Calculations on V_O with added S near the a-HfO2/a-InGaZn4O7 interface (in the amorphous InGaZn4O7, 0.6 Å away from interface 1) with HSE06 (remark: one site in one model; this method missed its lab check) yield an isotropic S-33 hyperfine coupling constant of the atom with the largest spin density, charge state +3 of 30.1 MHz. Calculations on the reaction OH* + EtOH → OEt* + H2O (EtOH = ethanol) on amorphous HfO2 with 6.7 OH per nm² (1.19 nm² cell, gas at 10 Pa) with transition-state theory on optB88-vdW//r2SCAN+rVV10 (remark: r2SCAN+rVV10 missed its lab check on sticking probabilities; one patch of a glass that a learned potential made) yield an activation energy of the reaction from the adsorbed state, from the local Arrhenius slope at 250 °C of 0.47 eV, a log10 k_fwd (k_fwd in s⁻¹, adsorbed reactant) at 250 °C of 8.4, a log10(k_−1/s⁻¹) for the reverse step at 250 °C of 9.8 and a log10 of the reactive sticking coefficient at 250 °C of -0.2. With r²SCAN, we obtain for wurtzite AlN with B on 8.33% of the cation sites ((0001) film at +3% biaxial strain, one quasi-random Al44B4N48 cell) (remark: not checked against measurements) a lattice constant a of 3.157 Å and a cell length c of 4.823 Å. With PBEsol on rescaled r2SCAN geometries, we obtain for a pair of substitutional Ti and P atoms on the Cu sublattice of Cu in Fm-3m (2.52 Å pair in a 108-site cell, parent sites 2.53 Å apart, 4 host atoms common to both first shells) (remark: the same calculation in r2SCAN missed its lab check on indium's pairs in Cu and Ag) an E_b (positive if bound) of 0.270 eV. Calculations on a vacancy of N next to a vacancy of Si in β-Si3N4 in P63/m (in its lowest form at each charge) with HSE06 (remark: not checked against measurements) yield a V_rel (q = 0) of 6.1 Å3. Calculations on Cl impurity at the Sigma 3 (111) symmetric tilt boundary about [1-10] in bcc Mo (1 solute atom per 0.69 nm²) with PBEsol (remark: only its sign in r2SCAN was checked against measurements) yield a change in ideal work of separation per segregant atom, Rice-Wang thermodynamic model, segregant at its most favourable site on either fracture surface (negative if embrittling) of -3.91 eV. With r²SCAN, we obtain for a Ga atom (neighbours O at 1.82, 1.83 and 1.85 Å; nearest metal Ga at 2.91 Å; 1.92 Å from the defect) with the most spin in its sphere at an O vacancy (charge +1; the missing O was bonded to 2 Ga and 1 Zn; nearest metals Ga at 1.6 Å, Ga at 1.9 Å, Zn at 2.1 Å, Zn at 3.8 Å and Ga at 3.8 Å) in non-crystalline In–Ga–Zn oxide with [In]:[Ga]:[Zn] = 1:3:2 (remark: not checked against measurements; a learned potential made the glass; this method's Ga and In couplings were 30 to 70% too small in two measured radicals; the isotropic part lacks core polarization; this form is never the stable one in HSE06) an isotropic hyperfine coupling a_iso of gallium-69 of 1118 MHz, a smallest-magnitude ⁶⁹Ga A-tensor principal value of 1057 MHz, a principal value of A(⁶⁹Ga) with the second-largest magnitude of 1062 MHz and a principal ⁶⁹Ga HFCC (largest in magnitude) of 1234 MHz. With r2SCAN+rVV10, we obtain for one HF molecule in SiO2 in non-crystalline form (at the bottleneck of one simulation cell, within a ring of 7 Si and 7 O, centered 2.22 Å from the nearest atom of the unperturbed glass, shortest contact H···O 1.51 Å) (remark: not checked against measurements; a learned potential made the glass; one of the path's saddles is unconfirmed, so the barrier may be too low) a percolation barrier for permeation through the glass, measured from the free gas of 0.04 eV, an E_TS − E_min for diffusion (TS: highest point of the easiest path through the glass, min: lowest-energy site) of 0.56 eV and a ZPE correction to the permeation barrier of 0.08 eV. With r2SCAN+rVV10, we obtain for a shorted capacitor of polar (Pca21) Hf0.5Zr0.5O2 (111) between Ru(0001) electrodes (6 cation planes thick, ordered alloy, hcp Ru strained to fit the film, abrupt single-domain model, polarization counted from cubic fluorite, with 1/2 N added for each outermost cation at its top interface, polarized toward the top interface, at the interface that the polarization points toward) (remark: not checked against measurements) an areal density of contacts between nitrogen in the film and ruthenium in the electrode of 13.3 per nm², a shortest distance from a film nitrogen atom to an electrode ruthenium atom of 1.92 Å, a mean interfacial bond length between film N and electrode Ru of 2.01 Å, an areal density of contacts between oxygen in the film and ruthenium in the electrode of 6.6 per nm², a shortest distance from a film oxygen atom to an electrode ruthenium atom of 2.18 Å and a mean interfacial bond length between film O and electrode Ru of 2.19 Å. With rev-vdW-DF2, we obtain for In_Co in CoAl(110) (Al/Co-terminated, site depth 0.2 Å) (In shifts off the site during geometry optimization) (remark: this method missed its lab check on pure metals) an In-for-Co substitutional energy with μ(In) = E(InH3, gas) − (3/2)E(H2, gas) and μ(Co) = E(FM bulk Co) per atom of -2.19 eV and an energy of the impurity at this site relative to the same kind of site 4.1 Å deep (negative means more stable here) of -3.69 eV. Calculations on a F-for-O substitution in monoclinic ZrO2 in P2_1/c (charge 0, spin 1/2, on the O site with 3 Zr at a mean 2.09 Å, about C1 symmetry, nucleus: Zr with 7 O at 2.06 to 2.25 Å, 3.41 Å from the atom with the most spin) with HSE06 (remark: hardly checked against measurements for such a metal; much of the isotropic part may be the PAW potential's error; the isotropic part is numerically unsure by about 3 MHz; the orbital term is left out, and may be large; the isotropic part lacks core polarization) yield an isotropic hyperfine parameter a for zirconium-91 of -5.92 MHz. With optB88-vdW//rev-vdW-DF2, we obtain for CH3CH2OH* → CH2CH2OH* + H* on EtCp-precovered Ru(0001) (1.9 EtCp/nm²) (supercell area of 1.59 nm²) (remark: not checked against measurements) a reaction energy for separately adsorbed reactants and products of -0.06 eV. With RPBE, we obtain for substitutional Si neighboring a monovacancy in hexagonal close-packed Ti (at the energy minimum of the migration path) a local moment of the impurity atom of 0.0 μB and a defect-induced change in total magnetic moment of 0.0 μB. With HSE06 ΔSCF on r2SCAN+rVV10 geometries, we obtain for a C atom (in C5HF6O2; bonded to O and 2 C) of reacted hexafluoroacetylacetone (enol) (split into C5HF6O2 (on Ga and O) and H (on O)) on bare β-Ga2O3(010) (coverage 0.73 per nm²) (remark: not checked against measurements; the surface is metastable, as it has a lower form; other products may be lower; less sure, as electrons probably drifted into a level that the hole pulls down) a XPS chemical shift of C 1s referenced to C bound to O and 2 C in gaseous Hhfac, with bond lengths to heavy atoms of 1.31, 1.36 and 1.52 Å of -0.68 eV. With r2SCAN-D4/SMD//B3LYP-D4, we obtain for HF2⁻ attack with Si–N bond breaking at the SiF2-NH site of a SiF2NH(SiH2NH)2 ring cluster representing silicon nitride in aqueous medium (extra explicit waters: 3, etchant: 1 M, mechanism: associative) (remark: this method missed its lab check; ωB97M-V's Si-N barriers are far below those from measured etch rates) an overall free-energy barrier ΔG‡ (25 °C, largest climb from the reactants or any earlier minimum) of 54.5 kJ/mol and a log10 k (Eyring, per bond, k in s⁻¹, 25 °C, 1 M etchant) of 3.2. Calculations on vanadium (V, which isn't a vacancy) on Si's site in diamond cubic Si in Fd-3m (charge 0, spin 1/2, about D2d symmetry, nucleus: Si with 4 Si at 2.35 to 2.36 Å, 3.88 Å from the atom with the most spin, mean of 8 alike) with HSE06 (remark: the ground state is unsure; sensitive to the k-mesh; the isotropic part lacks core polarization) yield an isotropic HFCC of ²⁹Si of -12.4 MHz and a ²⁹Si anisotropic HFCC A_aniso (A∥ = A_iso + 2A_aniso) of 0.23 MHz. With ωB97M-V//r2SCAN+rVV10, we obtain for ZrCp(NMe2)3 adsorbed on bare Ge(100), with buckled dimers (p(2×2)) (molecular adsorbate, areal density 0.78 nm⁻²) (remark: the same calculation in r2SCAN+rVV10 missed its lab check) an E_ad (negative values indicate attraction to the surface) of -2.33 eV. Calculations on an Al atom (bonded to 6 O at 1.84 to 2.18 Å; 4.1 Å into the amorphous Al2O3 from the electrode's outer plane) in a stack of TiN(001)/amorphous Al2O3/TiN(001) with r²SCAN (remark: one small model of the interface; the stack has a lower, rebuilt form) yield a Bader partial charge q of aluminum (ground state) of 2.60 e and a change in the atom's electron count on creating its core hole, for bands within about 1 eV of the Fermi level of 0.05. With r2SCAN+rVV10, we obtain for a shorted capacitor of wurtzite Ga0.67Sc0.33N (0001) between N-ended NbN(111) electrodes (8 cation planes thick, ordered alloy with zigzag chains of the rarer cation, rock-salt NbN strained to fit the film, abrupt single-domain model, at the interface that the polarization points away from) (remark: not checked against measurements; the electrode is strained by up to 6.2%; an electrode reconstructed) a film–electrode spacing, measured from the outermost cations to the first electrode plane of 2.94 Å, a buckling of the interfacial electrode plane of 0.24 Å, a Bader charge per unit area of the electrode half nearer the interface of 1.40 e/nm², an average atoms-in-molecules (AIM) charge q(N) of the film's outermost nitrogen of -1.62 e and a furthest extent of the film's nitrogen beyond its last cation layer towards the electrode of 0.72 Å. With DD-PBE0 + transition-state theory with r2SCAN prefactors, we obtain for H interstitial in amorphous In-Ga-O (In:Ga = 3:1) (180-atom cell, configuration 5) (remark: a learned potential made the glass; the activation energy is too high, to judge by measurements) a log D (base 10, D in cm²/s) for the +1 charge state at 100 °C of -22.3, a log D (base 10, D in cm²/s) for the +1 charge state at 200 °C of -17.8, a log D (base 10, D in cm²/s) for the +1 charge state at 300 °C of -14.9 and a log D (base 10, D in cm²/s) for the +1 charge state at 400 °C of -12.8. Calculations on an O atom (bonded to 1 In and 3 Zn; 3.05 Å from the defect) at interstitial H (charge -1; as a hydroxyl; nearest metals Zn at 2.2 Å, In at 2.4 Å, In at 2.6 Å, In at 2.7 Å and Ga at 3.0 Å) in non-crystalline In–Ga–Zn oxide with [In]:[Ga]:[Zn] = 3:1:2 with HSE06 on r2SCAN geometries (remark: such values missed their lab check; a learned potential made the glass; metals trap two of the electrons, and in HSE06 such forms are almost never as stable as charge +1) yield a ¹⁷O quadrupolar coupling constant C_Q of -1.65 MHz. With ωB97M-V//ωB97X-D3(BJ), we obtain for LaI3 → LaI2 + I (gas phase) (remark: not checked against measurements) a dissociation energy at 0 K of 3.90 eV. Calculations on a non-defective In–O linkage near the a-SiO2/a-InGaZnO4 heterointerface (model 2) (0.2 Å into the amorphous SiO2 from interface 2, total charge 0, reaction: In-O + H2O → In-OH + H-O) with r2SCAN+rVV10 (remark: one path at one site in one model; the bonds that change differ from those named; the reactants have a lower arrangement; not checked against measurements) yield a ΔE_IS vs. neutral site + H2O(g) of -0.15 eV. With r2SCAN with semicore states, we obtain for a Ga atom (bonded to 5 O at 1.86 to 2.12 Å) in am-InGaZnO4 (undefected host, quenched structure no. 8) (remark: such values missed their lab check; a learned potential made the glass) a ⁷¹Ga C_Q of -21.0 MHz.